SevenNet-l3i5 (machine-learned potential) gives zinc-blende SnGe a mixing energy relative to Ge and Sn in the Fd3̄m structure of 7.109 meV/atom.